Simulation summary

| Crystal | Space group | Case | Method | Result |
|---|---|---|---|---|
| ZnPbI4 | P3m1 | fixed PbCdI4 cell | PBE+D3(BJ) | electron effective mass 0.56 m_e |
| CoPt3Si8 | Pmmm | - | DFT (PBEsol) | volume 15.0 Å³/atom |